Computed values

[r2SCAN] wurtzite-stannite Cu2CdGeS4: formation enthalpy = -0.54 eV atom⁻¹
[LDA] InAlAsSb in #17: lowest optical phonon frequency at Γ (imaginary shown as negative) = 44.10 cm⁻¹
[HSE06] Ga2PN in #123, ε_biax = +1.2% in the (001) plane (remark: without LO-TO splitting): highest-frequency Γ mode without LO–TO splitting = 401 cm⁻¹
[r2SCAN] scheelite-type ZrGeO4, ε_biax = +1.5% in the (001) plane: strain energy Es = 6.826 meV per atom, avg. in-plane stress (+ = tension) = 6.827 GPa
[HSE06] zinc-blende InBi: calculated energy gap = 0.00 eV
[PBEsol+U] Cs2SnZn2Te4 in #12: hole conductivity effective mass (directional harmonic mean) = 0.732 m_e
[HSE06] Ta2VCo2Ni in C2/m: bulk modulus B0 = 254 GPa
[LDA] Ge4S2SeTe in #8 (remark: doubtful: the gap is so narrow that the bands may be inverted): hole conductivity effective mass (directional harmonic mean) = 0.469 m_e
[r2SCAN+SOC] TiNb2RuN2 in #44: V/N = 12.4 Å3/atom
[r2SCAN] In3Al2N5 in #160: formation enthalpy = -0.57 eV atom⁻¹
[HSEsol+SOC] Ni3CuAl2 in #123: DOS within ~0.2 eV of EF = 0.298 states/eV per atom
[MS-B86bl] TiRu2MoN4 in #156: DOS within ~0.2 eV of EF = 0.681 states/eV per atom